Calculations on Hf5CuZn4 in P4/mmm with PBEsol yield a N(E) within ~0.4 eV of EF of 0.670 states/eV per atom.
Calculations on the (10-10) surface of Ge3 Ru1 Sr1 in P63/mmc (slab thickness = 10.6 Å) with rev-vdW-DF2 yield a N(E) within ~0.2 eV of EF of 0.663 states/eV per atom.
Calculations on the (001) surface of germanium telluride in P4/m (slab thickness = 9.9 Å) with LDA yield a conduction band minimum below the vacuum level of 4.51 eV. In the lab, GeTe (R3m) shows an electron affinity of 4.2 eV (2e+20 carriers per cm³, from Al-Al2O3-GeTe junction, tunnelling).
With HSE06, we obtain for Cs2PdTe2 in C2/m a volume per atom of 39.1 Å³ per atom.
With vdW-DF2, we obtain for the (010) surface of Al1 Ga1 S3 in Pnma (slab thickness = 3.6 Å) a valence band maximum below the vacuum level of 6.84 eV.
With OFR2, we obtain for a neutral W-on-Ge antisite in W3MoGe2Si6 in C2/m (36-atom cell) a N(E) within ~0.4 eV of EF of 0.251 states/eV per atom.
Calculations on Ir3 Mg1 Zr2 in P4/mmm with HSE06 yield a N(E) within ~0.2 eV of EF of 0.416 states/eV per atom.
Calculations on a neutral vacant Si site (VSi) (next to 4 Si) in Si5 Sn3 in P-4m2 (Sn-rich limit, 32-atom supercell) with MACE-MPA-0 (machine-learned potential) yield a formation energy of 2.57 eV.
With r2SCAN, we obtain for neutral antisite Ca on the In sublattice (CaIn) in Ca5 Ga2 In1 in Fmmm (32-atom host supercell, chemical potentials taken from the elemental phases) a formation energy of 2.44 eV.
Calculations on Se1 Te7 V9 in P1 with MACE-MPA-0 (machine-learned potential) yield a Debye temperature from elastic constants of 252.0 K.
Calculations on Pb replacing Ga (PbGa) (site 2 of 4) in As1 Ga4 In2 P5 in P3m1 (1 in every 16 substituted) with LDA (remark: doubtful) yield a net μ_spin per cell of 0.435 Bohr magnetons and a highest spin magnetic moment among all atomic sites of 0.049 Bohr magnetons.
With HSE06, we obtain for the (100) surface of Bi3 S6 Sb1 in Cmc21 (slab thickness = 10.9 Å) (remark: doubtful: the cells may differ in a second way, such as a distortion that only some of them made, so their differences needn't come from the stated change) a γ_surf of 0.00 J/m2.
With PBEsol, we obtain for Rh1 Zn8 in I4/mmm a volume per atom of 13.5 Å³ per atom.
With WC, we obtain for a neutral H interstitial in Ga3BAs4 in P3m1 (32-atom cell, from the pure elements) (remark: doubtful: it includes the strain energy of another functional's geometry) a formation energy of 0.21 eV.
With PBEsol+DMFT, we obtain for Mn replacing Ni (MnNi) in Ca2 Ni1 O6 W1 in P21/c (1 in every 4 substituted) a largest long-lived d-shell local moment in the paramagnetic state of 4.764 Bohr magnetons and a largest instantaneous d-shell magnetic moment of 4.788 Bohr magnetons.
With r2SCAN, we obtain for a neutral Ni vacancy (site 3 of 3) in Ca4Ni3Bi8 in P-4m2 (30-atom cell, from the pure elements) a formation energy of 0.25 eV.